First-principles data

## TlBa2Hg2V3O12 [I41/acd]
DFT (r2SCAN) results
net moment: 0.0 μB per atom